Simulation summary

At the DFT (r2SCAN) level, tetragonal YNi2Sb2 (P4/nmm) shows an unscreened plasma frequency of 3.84 eV, an rms band velocity at the Fermi level of 5.34 ×10⁵ m/s, an electrical resistivity times electron MFP of 19.0 ×10⁻¹⁶ Ω m², a minimum plasma frequency of 3.43 eV, a maximum Drude plasma frequency of 4.02 eV and a resistivity–mean free path product along the best axis of 16.6 ×10⁻¹⁶ Ω m².
According to DFT (r2SCAN), orthorhombic YCoSn2 (Cmcm) has an unscreened plasma frequency of 2.92 eV, an rms band velocity at the Fermi level of 4.07 ×10⁵ m/s, an electrical resistivity times electron MFP of 25.8 ×10⁻¹⁶ Ω m², a minimum plasma frequency of 2.30 eV, a maximum Drude plasma frequency of 3.47 eV and a resistivity–mean free path product along the best axis of 20.5 ×10⁻¹⁶ Ω m².